Computed values

PBEsol predicts that orthorhombic NbTaAl6 (Cmmm) has an a-axis lattice constant of 5.412 Å, a b lattice parameter of 8.536 Å and a c-axis lattice parameter of 5.412 Å.

PBE gives the (100) surface of orthorhombic TaPtSi2 (Pmn21) (5.2-Å-thick slab) (remark: doubtful: it includes the strain energy of another functional's geometry) an E_surf of 1.72 J m⁻².

PBEsol gives triclinic Mg4SnGeSi2O12 (P1) an average distance from Sn to its 4 nearest neighbors of 1.937 Å.

PBEsol predicts that orthorhombic CsSrCl3 (Cmcm) has an average volume per atom of 33.2 Å^3/atom.